Simulation summary

According to r2SCAN+rVV10 and r2SCAN, triclinic BaAu2SnSeS3 (space group P1, #1) (remark: signs depend on the cell's orientation) has a piezoelectric stress coefficient (e21) of 0.06 C/m², a piezoelectric stress coefficient (e22) of 0.04 C/m², a piezoelectric stress coefficient (e23) of -0.13 C/m², a piezoelectric stress coefficient (e24) of 0.06 C/m², a piezoelectric stress coefficient (e25) of 0.05 C/m² and a piezoelectric stress coefficient (e26) of 0.00 C/m².